Simulation summary

Q: What does r²SCAN+U give for LiMg14Ni4TcO20 (space group P21/m)?
A: The shear modulus G is 122 GPa and the Young's modulus is 296 GPa.

Task: estimate the HSE result for Ba2LaO6Sb (space group C2/m, #12).
Answer: calculated E_g^dir 5.82 eV and calculated band-gap energy (incl. SOC) 5.81 eV

Task: estimate the a learned potential, on slabs that it relaxed and DFT didn't result for Ce6RuTe2 (space group P-62m, #189).
Answer: mean surface energy γ of the equilibrium morphology (slabs relaxed by ML force field, not by DFT) 0.98 J/m^2, percentage area of the dominant form in the equilibrium habit, from slabs optimised with a machine-learned interatomic potential and not DFT 29 %, flatness of the equilibrium crystal shape from slabs relaxed with a machine-learning potential rather than DFT 1, Wulff shape elongation (MLIP-relaxed slabs, no DFT relaxation) 1.16 and Wulff particle sphericity Ψ (surface slabs relaxed by a machine-learning force field, not DFT) 0.97

Q: What does r²SCAN give for the (201) surface of Y4GeTe3 (space group Cmmm)?
A: The E_ad (intact NH3, r2SCAN) is -1.03 eV.

Task: estimate the r²SCAN+rVV10 result for Ba6Nb3O18Ru2Tl (space group P-3m1, #164).
Answer: mean atomic volume 14.8 A^3/atom

Task: estimate the HSE result for bismuth arsenate (space group P21/m, #11).
Answer: calculated energy band gap 5.08 eV

Q: What does HSE06+D3 give for RbSnBr3 (space group Pnma)?
A: The mean atomic volume is 35.3 A^3/atom.

Task: estimate the r²SCAN result for the (110) surface of KWO3 (space group Pn-3) (remark: may be polar).
Answer: E_surf 0.85 J/m^2

Q: What does HSE give for CdN6Sn3Zn2 (space group Pna21, #33)?
A: The calculated E_g^dir is 1.18 eV and the calculated band-gap energy (incl. SOC) is 1.18 eV.

Task: estimate the r²SCAN+rVV10 result for CuMo2NbSe6 (space group P63/mcm, #193).
Answer: mass density 7.09 g/cm³, signed distance to the hull of all other phases (positive above) 45 meV per atom and atomisation energy per atom 4.63 eV atom⁻¹

Task: estimate the r²SCAN result for Ac2CuO4 (space group Pbcm, #57).
Answer: K_0 122 GPa

Q: What does r²SCAN+rVV10 give for BaCoGeO (space group P4/nmm)?
A: The mass density is 6.85 g/cm³, the signed distance to the hull of all other phases (positive above) is 86 meV per atom, the atomisation energy per atom is 4.93 eV atom⁻¹ and the density of states at the Fermi level is 0.22 per eV per atom.